Simulation summary

Crystal & Space group & Case & Functional & Energy of cleavage [J m⁻²] \\
\hline
ZrMoSe2Te2 & Cm & sheet, 2 layers & PBE+D3(BJ) & 0.51 \\